compound & method & remark & Ec − EF at the interface [eV] & EF − Ev at the interface [eV] \\
\hline
Rh (111) [Fm-3m]/Al2O3 (0001) [R-3c] interface, coincidence cell 3 & r²SCAN+rVV10 with HSE06 band edges & this method failed a lab check: a barrier's change between two metals on one substrate & 5.53 & 2.66 \\